DFT results

We ran r²SCAN on HoCoGe2 (Cmcm) and found that its density of states at the Fermi energy is 0.41 per eV per atom.

When W3CrB3 (Cmcm, no. 63) is calculated with r²SCAN, the density of states at the Fermi energy is 0.37 per eV per atom.

When FeZn2 (Cmcm) is calculated with r²SCAN, the density of states at the Fermi energy is 0.31 per eV per atom.

When Sr2Ag3Ge (Pmm2) is calculated with r²SCAN, the density of states at the Fermi energy is 0.38 per eV per atom.

We ran r²SCAN on NdScSi (I4/mmm, no. 139) and found that its density of states at the Fermi energy is 0.51 per eV per atom.

We ran r²SCAN on Ca2Ni2Si (C2/c, no. 15) and found that its density of states at the Fermi energy is 0.51 per eV per atom.

When PbHgO (P4/nmm, no. 129) is calculated with r2SCAN+rVV10, the density of states at the Fermi energy is 0.047 per eV per atom.

When HfZr2Sb2 (P4/mbm) is calculated with r²SCAN, the density of states at the Fermi energy is 0.44 per eV per atom.

We ran r²SCAN on Fe14ZnSi (P4/mmm, no. 123) and found that its density of states at the Fermi energy is 0.55 per eV per atom.

When Sc2PdSi3 (P6/mmm, no. 191) is calculated with r²SCAN, the density of states at the Fermi energy is 0.46 per eV per atom.

When Nb2OsB2 (P4/mnc, no. 128) is calculated with r²SCAN, the density of states at the Fermi energy is 0.45 per eV per atom.

We ran r²SCAN on Mg2ZnGa (Amm2) and found that its density of states at the Fermi energy is 0.27 per eV per atom.

We ran r²SCAN on Ca4Pd5P5 (Cmcm) and found that its density of states at the Fermi energy is 0.34 per eV per atom.

When CaY2Au3In3 (Amm2, no. 38) is calculated with r²SCAN, the density of states at the Fermi energy is 0.46 per eV per atom.

We ran r²SCAN on La3MnAl3Si2 (P-62m, no. 189) and found that its density of states at the Fermi energy is 0.39 per eV per atom.

We ran r²SCAN on Mg2MnRuAs2 (Ibam) and found that its density of states at the Fermi energy is 0.31 per eV per atom.